Computed values

Compound  Symmetry  Case  Method  Remark  Result
Hg2CdTe2S  Cmc21  interstitial I  r2SCAN+rVV10  may include the filling of a band, with the framework broken  binding energy of one added I atom -1.50 eV
Cd2ZnTe2Se  #36  I at an interstitial site (I_i)  r2SCAN+rVV10  -  binding energy of one added I atom -2.17 eV; volume that one added I atom takes up 31.8 Å³; change of the cell's net moment with one I atom added 1 μB